DFT results

According to HSE, C incorporated on the Y sublattice in orthorhombic YF₃ (Pnma, No. 62) has a nearest-neighbour distance d_NN of C (neighbour: F), charge +1 of 1.27 angstrom, an off-centre displacement of the C atom at charge +1 of 1.03 angstrom, a nearest-neighbour distance d_NN of C (neighbour: F), charge -1 of 1.23 angstrom, an off-centre displacement of the C atom at charge -1 of 1.34 angstrom, a nearest-neighbour distance d_NN of C (neighbour: F), charge -2 of 1.30 angstrom and an off-centre displacement of the C atom at charge -2 of 1.82 angstrom.